| Crystal | Space group | Case | Theory | Remark | Result | measured |
|---|---|---|---|---|---|---|
| monoclinic Ta2Nb2CN3 | Cm | -3% uniaxial strain along [100], other dimensions held | DFT (PBEsol) | - | computed electronic band gap 0.00 eV | - |
| tetragonal Ni2MnGa | I4/mmm | - | N12 | - | magnetic moment 0.98 μ_B/atom | Ni2MnGa (phase not stated): saturation moment per atom = 1.04 μB (ground-state moment) |
| tetragonal NbRh2Fe | P4/mmm | - | rVV10 | without LO-TO splitting | highest phonon wavenumber at q = 0 (without LO–TO splitting) 216 1/cm | - |
| tetragonal LaNi2C4 | I41/amd | - | vdW-DF | - | DOS within ~0.4 eV of E_F 0.370 states/eV per atom | - |